Calculated properties

At the PBEsol+SOC level, Mg2V2I3Br5 (Cm) (remark: not the ground state) shows a net magnetization of 0.50 μ_B/atom.
At the r2SCAN level, WTiGeSi₃ (P4/mmm) shows a bulk resistivity at room temperature of 21.3 uOhm cm.
According to r²SCAN+D3(BJ), HfSe3 (P21/m) (+0.75% uniaxial strain along [010]) has a V/N of 23.7 A^3/atom.
Experiment gives unstrained CuInS2 (I-42d) a band gap of 1.57 eV. At the r²SCAN+D3(BJ) level, CuAu-type CuInS₂ (-1% biaxial strain in the (001) plane) shows a theoretical bandgap of 0.39 eV.
According to LDA, PbGe₂SeTe₂ (P3m1) has a formation energy from the elements of -0.23 eV per atom.
According to r2SCAN, Tl₂CdZnF₆ (P4/mmm) (+1.2% biaxial strain in the (001) plane) has an εzz (z normal to the (001) plane) of -0.887 %.
At the PET-OMAD-S (machine-learned potential) level, In₂SbTe (P4/mmm) shows a V/N of 28.1 A^3/atom.
According to WC, LiZrPdIn (F4̄3m) (on the lattice of LiTiPdIn) has a theoretical bandgap of 0.81 eV.